Simulation summary

Compound; System; Functional; Remark; Result
Ni at the (11-21)[1-100] symmetric tilt grain boundary in hcp Ru; substituting for Ru 0.7 Å from the boundary plane, one solute atom per 0.84 nm²; DFT-r2SCAN; this method missed its lab check; segregation energy from a substitutional site in bulk Ru (negative if bound) -0.41 eV
W at the coincidence interface of Ru(0001) with Al-terminated α-Al2O3(0001); one solute per 0.76 nm² of interface, lattice-matched at 3:1 surface cells with a 30° twist, mismatch strain of -1.6% and -1.6% taken up by Al2O3; DFT-r2SCAN; "not checked against measurements; an idealized interface, with no sites tried inside the Al2O3; the cell's two interfaces act on each other across the thin layer"; segregation energy from a substitutional site in bulk Ru (negative if bound) (most stable site) -0.41 eV
W at the coincidence interface of Ru(0001) with Ti(0001); substituting on the most compressed Ru site, one solute atom per 1.01 nm², matched at 16:13 surface cells, rotated by 13.9°, Ti strained by 2.2% and 2.2%; DFT-r2SCAN; "not checked against measurements; an idealized interface, with no sites tried inside the Ti"; segregation energy from a substitutional site in bulk Ru (negative if bound) 0.05 eV
W at the coincidence interface of Ru(0001) with N-terminated wurtzite AlN(000-1); substituting on the most compressed Ru site, one solute atom per 0.76 nm², matched at 4:3 surface cells, rotated by 30°, AlN strained by 0.5% and 0.5%; DFT-r2SCAN; "not checked against measurements; an idealized interface, with no sites tried inside the AlN"; segregation energy from a substitutional site in bulk Ru (negative if bound) -0.22 eV
W at the coincidence interface of Ru(0001) with β-Si3N4(0001); on the most loosely packed Ru site, 1.58 nm²/solute, 25:3 matched surface cells, rotated 30°, Si3N4 strained by 2.6%/2.6%; DFT-r2SCAN; "not checked against measurements; an idealized interface, with no sites tried inside the Si3N4"; segregation energy from a substitutional site in bulk Ru (negative if bound) 0.04 eV
Zn at the coincidence interface of Ru(0001) with bcc Ta(110); solute coverage 1 atom per 0.76 nm², 6:5 coincidence cell, 19.5° rotation, Ta strained 0.2% and -1.8%; RPBE; "not checked against measurements; an idealized interface, with no sites tried inside the Ta"; segregation energy from a substitutional site in bulk Ru (negative if bound) (most stable site) -0.36 eV
Ti segregant at the N-terminated Ru(0001)/TiN(111) coincidence interface; substitutional solute on the Ru sublattice at 0.8 Å from the interfacial plane, 1.01 nm² per solute, 16:13 supercell matching, rotation 13.9°, in-plane strain in TiN of 0.3% and 0.3%; DFT-r2SCAN; "not checked against measurements; an idealized interface, with no sites tried inside the TiN"; segregation energy from a substitutional site in bulk Ru (negative if bound) -2.16 eV
Mn at the coincidence boundary between Ru (0001) and WC-prototype TaN (0001) terminated by Ta; one solute per 1.01 nm² of interface, lattice-matched at 16:13 surface cells with a 13.9° twist, mismatch strain of 2.2% and 2.2% taken up by TaN; DFT-r2SCAN; "not checked against measurements; an idealized interface, with no sites tried inside the TaN"; segregation energy from a substitutional site in bulk Ru (negative if bound) (most stable site) -0.12 eV